Calculated properties

When one HF molecule in Si27C18O45H54 model of organosilicate glass (SiCOH) with a methyl-to-silicon ratio of 2:3 is calculated with PBE0-D3(BJ) on r²SCAN+rVV10 geometries (remark: not checked against measurements; the glass is a bond-switching model; in some cells what the saddle joins is unconfirmed, or a lower path may be missing, or the top is approximate, as no saddle converged, or the gas only turns or shifts at the saddle, or one of the path's saddles is unconfirmed, so the barrier may be too low), the barrier to permeation (highest point of the easiest path through the glass, relative to the free gas, median over 5 cells) is -0.15 eV and the barrier to diffusion (highest point of the easiest path through the glass, relative to the lowest site, median over 5 cells) is 0.34 eV.
We ran r²SCAN+rVV10 on one N2 molecule in amorphous SiO2 of low density (at one cell's bottleneck, in a ring of 8 Si and 8 O atoms, centred 2.37 Å from the nearest atom of the undisturbed glass, closest contact N to O 2.64 Å) (remark: not checked against measurements; the glass is a bond-switching model) and found that its barrier to permeation (highest point of the easiest path through the glass, relative to the free gas) is 0.48 eV, its barrier to diffusion (highest point of the easiest path through the glass, relative to the lowest site) is 0.73 eV and its zero-point correction to the barrier to permeation is 0.05 eV.